Simulation summary

[DD-r2SCAN] cubic In2O3, substitutional Hg on the In site, most favourable atomic arrangement for each defect charge (remark: not checked against measurements): relaxation volume (charge +1, Fermi level at the valence band top) = 3.5 Å³, relaxation volume (charge +1, Fermi level at the conduction band bottom) = 9.2 Å³, slope of the formation energy with tensile biaxial strain in the (001) plane (charge +1, Fermi level at the valence band top, minimum over orientations) = -63 meV/%, slope of the formation energy with tensile biaxial strain in the (001) plane (charge +1, Fermi level at the valence band top, maximum over orientations) = -25 meV/%, slope of the formation energy with tensile strain under uniaxial stress along [110] (charge +1, Fermi level at the valence band top, minimum over orientations) = -79 meV/%, slope of the formation energy with tensile strain under uniaxial stress along [110] (charge +1, Fermi level at the valence band top, maximum over orientations) = 61 meV/%
[scalar-relativistic MP2] isolated neutral Li–Pd atom pair, pair energy minus the sum of the isolated-atom energies, lowest state found (remark: not checked against measurements): interaction energy (0.8 Å apart) = 62.28 eV, interaction energy (0.9 Å apart) = 37.77 eV, interaction energy (1 Å apart) = 22.75 eV, interaction energy (1.1 Å apart) = 13.62 eV, interaction energy (1.2 Å apart) = 8.133 eV, interaction energy (1.3 Å apart) = 4.840 eV
[HSE06 ΔSCF on r2SCAN+rVV10 geometries] hydroxylated monoclinic HfO2 (-111) facet with 2.3 terminal OH and 2.3 μ-OH groups per nm², C atom (bonded to 2 H, O and C) of intact adsorbed SiMe3(OEt), surface coverage 0.76 nm⁻² (remark: not checked against measurements): core-level C 1s binding-energy shift (relative to C bonded to 2 H, O and C in gaseous SiMe3(OEt)) = -0.35 eV
[r2SCAN + defect scattering theory] orthorhombic Al2 Ti1 (space group Cmmm), Al vacancy, Al 2b site, a < b (remark: not checked against measurements): residual resistivity in the dilute limit (averaged over directions) = 21.0 μΩ cm per at.%, residual resistivity in the dilute limit (along a) = 14.5 μΩ cm per at.%, residual resistivity in the dilute limit (along b) = 20.1 μΩ cm per at.%, residual resistivity in the dilute limit (along c) = 28.4 μΩ cm per at.%
[PBEsol on rescaled r2SCAN geometries] cubic Mo (space group Im-3m), free-standing (111) nanofilm (thickness 0.73 nm), number of atomic layers N = 8 (remark: this method missed its lab check on elements' work functions): work function = 4.19 eV
[B2GP-PLYP-D3(BJ)//ωB97X-D3(BJ)] gas-phase ion-pair formation e⁻ + InMe2F → InMe2⁺ + F⁻ + e⁻ (remark: not checked against measurements): thermochemical threshold energy at 0 K = 7.62 eV
[transition-state theory on r2SCAN+rVV10] bare W(110) slab, MoCl5 adsorbed on a full inhibitor layer of (dimethylamino)dimethyl(octyl)silane (bound by SiMe2(nOct)(NMe2) → SiC11H26N* + CH3*; 1.3 per nm²), surface cell area 1.48 nm² (remark: not checked against measurements; the inhibitors move aside, over an unknown barrier; with estimated vibrations): Arrhenius activation energy of molecular desorption (400 °C) = 5.88 eV, log10 of the prefactor of molecular desorption in s⁻¹ (400 °C) = 18.7, log10 of the rate constant of molecular desorption in s⁻¹ (250 °C) = -38.0, log10 of the rate constant of molecular desorption in s⁻¹ (400 °C) = -25.4, log10 of the rate constant of molecular desorption in s⁻¹ (550 °C) = -17.4
[r2SCAN ΔSCF] TiN(001)/m-ZrO2(010)/TiN(001) stack with 5.5 extra O atoms per nm², O atom (bonded to 5 Ti at 2.08 to 2.33 Å; 0.1 Å from the defect's centre; in the electrode's outer plane) at an N vacancy (in the electrode's outer plane) in a stack (remark: atoms' shifts narrowly missed their lab check; one small model of the interface; includes a wider rearrangement of the stack; atoms move off their sites; the shift's zero is unsure by a few tenths of an eV): core-level O 1s binding-energy shift (relative to the mean line 3 to 5.5 Å from the metal in the monoclinic ZrO2(010) without the defect) = -0.05 eV
[rev-vdW-DF2] surface-bound Rh(c-CH2CH2CHCHCH2CHCHCH) on Rh (211) (remark: this method missed its lab check): formation energy (against Rh(s), CH4(g) and H2(g)) = 6.00 eV
[HSE06 hybrid DFT] Sn-site Sb in free-standing 1T-SnSe2 single layer (remark: such sites, shapes and spins missed their lab check): net spin moment (charge +1) = 0.0 μB, distance from the Sb atom to its nearest neighbour, Se (charge +1) = 2.67 Å, Bader charge of the Sb atom (charge +1) = 1.35 e, net spin moment (charge 0) = 1 μB, distance from the Sb atom to its nearest neighbour, Se (charge 0) = 2.75 Å, Bader charge of the Sb atom (charge 0) = 1.21 e
[HSE06 hybrid DFT] near-interface N dangling bond back-bonded to three Ga for Si3N4 on polar Al0.25Ga0.75N faces, 0.9 Å into the Al0.25Ga0.75N from interface 2, the N face, (000-1), of Al0.25Ga0.75N against Si3N4, total charge 0, reaction: N-H + H′2 → N-H′ + HH′ (remark: one path at one site in one model; an end point may not be fully relaxed; the path dips below its end; not checked against measurements): reaction energy (final less initial state) = 0.00 eV
[PBE0-D3(BJ)//ωB97X-D3(BJ)] the gas-phase dissociative ionization e⁻ + Ni(CO)2(OH2) → Ni(CO)2 + H2O⁺ + 2 e⁻ (remark: not checked against measurements): thermochemical threshold energy at 0 K = 12.91 eV